Calculated properties

1. copper dialuminide (CuAl2) (I4/mmm), (001) biaxial strain, ε = +2.4%: r2SCAN density of states within about 0.2 eV of the Fermi level 0.354 states/eV per atom, mean Fermi velocity 11.27 10⁵ m/s, energy relative to the unstrained cell 8.957 meV/atom, mean in-plane stress, positive in tension 4.269 GPa
2. BGaNSb (P3m1), strained +1.8% in shear between [11-20] and [1-100]: PBEsol density of states within about 0.2 eV of the Fermi level 0.141 states/eV per atom, energy relative to the unstrained cell 1.210 meV/atom, shear stress 1.343 GPa